Calculated properties

bare (001)-oriented monoclinic HfO2 surface, ordered monolayer of the sulfonic acid C8H18O3S (R-SO3H → RSO3* + H*, R = octyl, H* on a surface anion) | rev-vdW-DF2 (remark: this kind of calculation missed its lab check; at one density or more, includes a rearrangement of the surface) | packing density with the lowest energy per molecule (out of 2.53 and 3.79) 2.53 molecules/nm²
bare (0001) surface of α-Al2O3, ordered monolayer of the thiol C11H25NS (R-SH → RS* + H*, R = 11-aminoundecyl, H* on a surface anion) | rev-vdW-DF2 (remark: this kind of calculation missed its lab check) | packing density with the lowest energy per molecule (out of 2.56, 3.41 and 5.11) 3.41 molecules/nm²
bare Cu(100), ordered monolayer of the phosphonic acid C8H19O3P (R-PO(OH)2 → RPO3H* + ½ H2, R = octyl) | r2SCAN+rVV10 on rev-vdW-DF2 geometries (remark: this kind of calculation missed its lab check; at one density or more, a proton has passed between the heads, so the equation gives their average form) | packing density with the lowest energy per molecule (out of 3.94, 4.51 and 5.26) 4.51 molecules/nm²
bare Cu2O(111) surface, ordered monolayer of the thiol C6H6S (R-SH → RS* + H*, R = phenyl, H* on a surface anion) | BEEF-vdW on rev-vdW-DF2 geometries (remark: this kind of calculation missed its lab check; a non-stoichiometric surface may be more stable; at one density or more, the molecules pull a cation off the surface, and may etch it; at one density or more, includes a rearrangement of the surface) | packing density with the lowest energy per molecule (out of 3.23 and 4.84) 3.23 molecules/nm²
bare (110)-oriented molybdenum surface, ordered monolayer of the amine C6H7N (R-NH2 → RNH2*, R = phenyl) | r2SCAN+rVV10 on rev-vdW-DF2 geometries (remark: this kind of calculation missed its lab check) | packing density with the lowest energy per molecule (out of 3.58, 4.09 and 4.77) 3.58 molecules/nm²
bare (110)-oriented tungsten surface, ordered monolayer of the amine C10H6F17N (R-NH2 → RNH2*, R = 1H,1H,2H,2H-perfluorodecyl) | optB88-vdW on rev-vdW-DF2 geometries (remark: this kind of calculation missed its lab check) | packing density with the lowest energy per molecule (out of 2.36, 2.83 and 3.54) 2.83 molecules/nm²